Mo(110), with half a layer of O in threefold hollows (2×1), one impact of a neutral 25 eV Ar atom, incident along the normal, aimed at a point 0.1 Å from the middle of the widest gap between the top atoms, on a line that passes 1.57 Å from Mo 0.1 Å below the top and 1.60 Å from Mo 0.1 Å below the top, slab at 0 K | r2SCAN molecular dynamics (remark: not checked against measurements; one trajectory, not a mean) | kinetic energy of the reflected Ar 2.63 eV | share of its energy that the reflected Ar keeps 10.5 % | exit angle of the reflected Ar (from the normal) 10 degrees | scattering angle of the reflected Ar (from its incident direction) 170 degrees
bare MgO(100) surface, one impact of a neutral 15 eV Ar atom, incidence 0° from the normal, target 0.1 Å from the outermost atom, O, straight path 0.09 Å from O at the top and 0.10 Å from Mg located 2.1 Å below the top, T_slab = 0 K | r2SCAN molecular dynamics (remark: not checked against measurements; the total energy wasn't well conserved; one trajectory, not a mean) | kinetic energy of the reflected Ar 3.75 eV | share of its energy that the reflected Ar keeps 25.0 %
hydroxylated monoclinic HfO2(-111), with 2.3 terminal OH and 2.3 bridging OH per nm², after adding 3.1 HF per nm², one impact of a neutral 25 eV Ar atom, vertical incidence, aimed 0.1 Å from the highest Hf, line passing 0.69 Å from an F at z = +0.3 Å and 0.10 Å from an Hf at z = −1.6 Å (z up from the top), slab 0 K | r2SCAN molecular dynamics (remark: not checked against measurements; the total energy wasn't well conserved; one trajectory, not a mean) | kinetic energy of the reflected Ar 1.77 eV | share of its energy that the reflected Ar keeps 7.1 % | kinetic energy of the H2O ejected from the front 3.50 eV | rotational and vibrational kinetic energy of the H2O ejected from the front (as it comes clear) 0.28 eV | kinetic energy of the HF ejected from the front 0.43 eV | rotational and vibrational kinetic energy of the HF ejected from the front (as it comes clear) 0.03 eV
uncovered amorphous Al2O3 surface, one impact of a neutral 35 eV Ar atom, incidence 0° from the normal, target 0.1 Å from the outermost atom, O, straight path 0.10 Å from O at the top and 1.49 Å from Al located 0.5 Å below the top, T_slab = 0 K | r2SCAN molecular dynamics (remark: not checked against measurements; the total energy wasn't well conserved; one trajectory, not a mean; a learned potential made the glass) | kinetic energy of the reflected Ar 0.74 eV | share of its energy that the reflected Ar keeps 2.1 %
α-cristobalite SiO2(101) bearing 4.9 single silanols per nm² plus 2.5 added HF per nm², one impact of a neutral 25 eV Ar atom, vertical incidence, aimed 0.1 Å from the highest Si, line passing 0.65 Å from an F at z = +0.4 Å and 0.10 Å from an Si at z = −1.1 Å (z up from the top), slab 0 K | r2SCAN molecular dynamics (remark: not checked against measurements; the total energy wasn't well conserved; one trajectory, not a mean) | kinetic energy of the reflected Ar 1.62 eV | share of its energy that the reflected Ar keeps 6.5 %
partially F-exchanged Cl–Si(100)-(2×1), one Cl per dimer atom before 3.4 exchanges of Cl for F per nm², one impact of a neutral 25 eV Ar atom, perpendicular incidence, target point 0.1 Å from the highest Si, line 0.58 Å from F lying 1.5 Å above the top and 0.10 Å from Si lying at the top, substrate at 0 K | r2SCAN molecular dynamics (remark: not checked against measurements; one trajectory, not a mean) | kinetic energy of the reflected Ar 0.93 eV | share of its energy that the reflected Ar keeps 3.7 % | exit angle of the reflected Ar (from the normal) 21 degrees | scattering angle of the reflected Ar (from its incident direction) 159 degrees
clean Si0.5Ge0.5(100) with the p(2×2) buckled-dimer reconstruction, one impact of a neutral 50 eV Ar atom, incident 75° off normal, on a line 1.37 Å from Ge 1.4 Å below the top and 1.78 Å from Si 0.9 Å below the top, slab at 0 K | r2SCAN molecular dynamics (remark: not checked against measurements; the error in the total energy is over a tenth of the energy lost; one trajectory, not a mean) | kinetic energy of the reflected Ar 47.57 eV | share of its energy that the reflected Ar keeps 95.1 %